Computed values

At the RPBE//r2SCAN+rVV10 level, the etch step (*O)2SiF2 + HF(g) → (*O)SiF3 + *OH (HF breaking the Si-O back bond, with a neighbouring group of the surface as the proton's relay; once the site has reacted with 1 HF) on a-SiO₂, surface OH number density = 4.1 per nm² (at a site where one Si atom starts bonded to F at 1.57, F at 1.58, O at 1.59, O at 1.61 Å, 1.45 nm² cell) (remark: r2SCAN+rVV10 missed its lab check on barriers; a lower path may exist; one patch of a glass that a learned potential made; one site of one small amorphous model; the surface is metastable, as it has a lower form) shows an activation barrier relative to the adsorbed state of 2.09 eV, a transition-state energy relative to the separated reactants of 1.81 eV and an energy barrier for the back reaction of 1.78 eV.